1. rhombohedral ClNSn2 (R-3m, rhombohedral): DFT-LDA bulk modulus B 67 GPa
2. monoclinic AlGaSe3 (C2/m, monoclinic), pressure: 0.5 GPa: vdW-DF-cx calculated band gap 0.17 eV
3. VMoN2 (P-6m2): PET-OMat-S (machine-learned potential) V/N 9.4 Å³/atom
4. orthorhombic ordered LiCl0.75Br0.25 (Cmmm, orthorhombic): GW (G0W0@PBE) calculated band gap 7.87 eV
5. CaGa2P2 (P63/mmc): WC calculated band gap 0.15 eV
6. hexagonal manganese monosulfide (P6_3/mmc, hexagonal), -2.4% strain along [11-20], no Poisson relaxation: DFT (PBE) largest single-site spin moment (m_max) 3.738 μ_B [lab value: unstrained MnS (α, Fm-3m): ordered moment 5 μB (for Mn, 4.2 K)]
7. hafnium disulphide, nanosheet, in-plane ε_xx = ε_yy = +2.25%: DFT (PBEsol) lowest ω_opt(Γ) (< 0 if imaginary) 150.4 cm⁻¹
8. tetragonal ordered Si0.5Ge0.5O2 (P-4m2, tetragonal), same cell size and shape as TiGeO4: rev-vdW-DF2 calculated direct gap E_g,dir 1.367 eV
9. CoCu (P3m1), -1.5% biaxial strain in the (0001) plane: WC density of electronic states g(E) within roughly 0.2 eV on either side of the Fermi level 0.703 states/eV per atom, spin polarisation in the vicinity of the Fermi level -50.70 %, largest single-site spin moment (m_max) 1.627 μ_B
10. orthorhombic CuSSeV (Pmm2, orthorhombic): DFT-LDA V/N 18.9 Å³/atom
11. orthorhombic GeO3Ti (Amm2, orthorhombic), pressure: 4 GPa: DFT (PBE) cell length a 3.768 Å, b 5.521 Å, unit-cell parameter c 5.813 Å, ρ_calc 4.628 g cm⁻³, nearest-neighbor distance averaged over all atoms 1.863 Å, shortest Ge nearest-neighbour distance 1.937 Å
12. tetragonal Co3Nb2Ta (P4/mmm, tetragonal), magnetic ordering: ferromagnetic: r2SCAN meta-GGA calculated band gap 0.00 eV